First-principles data

AlSbO3S (P-1) | r2SCAN+rVV10 | theoretical density: 3.77 g/cm^3 | signed distance to the hull of all other phases (positive above): 45 meV per atom | cohesive energy (E_coh): 5.03 eV/atom
La2Fe3O7 (No. 4) | r²SCAN | theoretical density: 5.49 g/cm^3 | signed distance to the hull of all other phases (positive above): 84 meV per atom | cohesive energy (E_coh): 5.96 eV/atom
Zn5Fe18O32 (No. 82) | r2SCAN+U | E_form: -1.67 eV/atom
Mg6Ni3Fe2O12 (C2/m) | r2SCAN+U | V/N: 9.6 Å^3/atom
LiMg2CoMn2O8 (No. 96) | r2SCAN+U | E_form: -2.18 eV/atom
Ca3ZnCoO6 (No. 167) | r2SCAN+U | largest local moment: 0.96 Bohr magnetons | magnetization: 0.00 T | magnetic energy difference ΔE = E_other − E_FM (lowest-energy other order): -1 meV per magnetic atom
Ca7B2 (No. 10) | r²SCAN | net magnetic moment μ: 0.00 μB per atom
CuMgNiCoSe4 (P3m1) | r2SCAN+rVV10 | net magnetic moment μ: 0.00 μB per atom